Crystal, Functional, Remark, Result
the gas-phase reaction Pt(MeCp)Me3 + SiH4 → Pt(MeCp)HMe2 + SiH3Me, CCSD(T)//PBE0-D3(BJ), not checked against measurements, "reaction enthalpy change, ΔH_rxn (298 K) -49.0 kJ/mol"
gas-phase reaction MoOCl → MoO + Cl, r²SCAN+rVV10//PBE0-D3(BJ), -, molar enthalpy of reaction at 298 K 465.7 kJ/mol
gas-phase reaction Ti(CH3)2Cp2 → Ti(CH2)Cp2 + CH4, optB88-vdW//PBE0-D3(BJ), not checked against measurements, molar enthalpy of reaction at 298 K 85.1 kJ/mol
gas-phase reaction Al(CH2CHCH2)(CH3)2 → AlH(CH3)2 + CH2CCH2, ωB97M-V//PBE0-D3(BJ), this method missed its lab check, molar enthalpy of reaction at 298 K 171.3 kJ/mol